First-principles data

TaSnSe2S2 (space group Pm), 1 + 1 superlattice by PBE+D3(BJ) -> mean Se–neighbor distance (3 nearest neighbors) 2.676 Å, mean S–neighbor distance (3 nearest neighbors) 2.563 Å
Mn2S2TeSe (space group P2/m), 2 + 2 superlattice by rev-vdW-DF2 -> mean Se–neighbor distance (3 nearest neighbors) 2.472 Å, mean Te–neighbor distance (3 nearest neighbors) 2.646 Å
Li2SeO3 (space group Cc) by DFT-LDA -> mean Se–neighbor distance (3 nearest neighbors) 1.727 Å